First-principles data

- Zr–Pb pair (neutral atoms, isolated), most stable electronic state found within the spin-unrestricted approach: scalar-relativistic r2SCAN ⟨S**2⟩ at r = 0.35 Å 0.19, ⟨S**2⟩ at r = 0.4 Å 6.01, ⟨S**2⟩ at r = 0.45 Å 12, ⟨S**2⟩ at r = 0.5 Å 2.71, ⟨S**2⟩ at r = 0.6 Å 2.01, ⟨S**2⟩ at r = 0.7 Å 2.01
- F–Zn pair (neutral atoms, isolated), most stable electronic state found within the spin-unrestricted approach: scalar-relativistic r2SCAN ⟨S**2⟩ at r = 1 Å 0.75, ⟨S**2⟩ at r = 1.1 Å 0.75, ⟨S**2⟩ at r = 1.2 Å 0.75, ⟨S**2⟩ at r = 1.3 Å 0.75, ⟨S**2⟩ at r = 1.4 Å 0.75, ⟨S**2⟩ at r = 1.5 Å 0.75
- an isolated pair of neutral Ge and Nb atoms, lowest electronic state found, spin-unrestricted: scalar-relativistic r2SCAN ⟨S**2⟩ at r = 2.2 Å 4.03
- an isolated pair of neutral H and Rh atoms, lowest electronic state found, spin-unrestricted: scalar-relativistic r2SCAN ⟨S**2⟩ at r = 0.05 Å 0.00, ⟨S**2⟩ at r = 0.07 Å 0.00, ⟨S**2⟩ at r = 0.1 Å 0.00, ⟨S**2⟩ at r = 0.125 Å 0.00, ⟨S**2⟩ at r = 0.15 Å 0.00, ⟨S**2⟩ at r = 0.2 Å 0.00
- Na–Sc pair (neutral atoms, isolated), most stable electronic state found within the spin-unrestricted approach: scalar-relativistic r2SCAN ⟨S**2⟩ at r = 2.6 Å 2.16, ⟨S**2⟩ at r = 2.8 Å 2.02
- Kr–Os pair (neutral atoms, isolated), most stable electronic state found within the spin-unrestricted approach: scalar-relativistic r2SCAN ⟨S**2⟩ at r = 0.8 Å 0.00, ⟨S**2⟩ at r = 0.9 Å 0.00, ⟨S**2⟩ at r = 1 Å 2.01, ⟨S**2⟩ at r = 1.1 Å 2.01, ⟨S**2⟩ at r = 1.2 Å 2.01, ⟨S**2⟩ at r = 1.3 Å 2.01
- an isolated pair of neutral Ar and Ca atoms, lowest electronic state found, spin-unrestricted: scalar-relativistic r2SCAN ⟨S**2⟩ at r = 1.1 Å 2.11, ⟨S**2⟩ at r = 1.2 Å 0.00, ⟨S**2⟩ at r = 1.3 Å 0.00, ⟨S**2⟩ at r = 1.4 Å 0.00, ⟨S**2⟩ at r = 1.5 Å 0.00, ⟨S**2⟩ at r = 1.6 Å 0.00
- Fe–Cd pair (neutral atoms, isolated), most stable electronic state found within the spin-unrestricted approach: scalar-relativistic r2SCAN ⟨S**2⟩ at r = 2.2 Å 6.14, ⟨S**2⟩ at r = 2.4 Å 6.14, ⟨S**2⟩ at r = 2.6 Å 6.07
- O–V pair (neutral atoms, isolated), most stable electronic state found within the spin-unrestricted approach: scalar-relativistic r2SCAN ⟨S**2⟩ at r = 0.9 Å 3.75, ⟨S**2⟩ at r = 1 Å 3.75, ⟨S**2⟩ at r = 1.1 Å 3.76, ⟨S**2⟩ at r = 1.2 Å 3.76, ⟨S**2⟩ at r = 1.3 Å 3.77, ⟨S**2⟩ at r = 1.4 Å 3.78
- Mg–Cr pair (neutral atoms, isolated), most stable electronic state found within the spin-unrestricted approach: scalar-relativistic r2SCAN ⟨S**2⟩ at r = 1.6 Å 12.02, ⟨S**2⟩ at r = 1.8 Å 12.02, ⟨S**2⟩ at r = 2 Å 12.02, ⟨S**2⟩ at r = 2.2 Å 12.02, ⟨S**2⟩ at r = 2.4 Å 12.02, ⟨S**2⟩ at r = 2.6 Å 12.03
- Cu–Sn pair (neutral atoms, isolated), most stable electronic state found within the spin-unrestricted approach: scalar-relativistic r2SCAN ⟨S**2⟩ at r = 1.3 Å 3.76, ⟨S**2⟩ at r = 1.4 Å 3.76, ⟨S**2⟩ at r = 1.5 Å 3.76, ⟨S**2⟩ at r = 1.6 Å 0.76, ⟨S**2⟩ at r = 1.8 Å 0.76, ⟨S**2⟩ at r = 2 Å 0.76
- In–La pair (neutral atoms, isolated), most stable electronic state found within the spin-unrestricted approach: scalar-relativistic r2SCAN ⟨S**2⟩ at r = 1.4 Å 0.00, ⟨S**2⟩ at r = 1.5 Å 0.00, ⟨S**2⟩ at r = 1.6 Å 0.00, ⟨S**2⟩ at r = 1.8 Å 0.00, ⟨S**2⟩ at r = 2 Å 0.00, ⟨S**2⟩ at r = 2.2 Å 0.00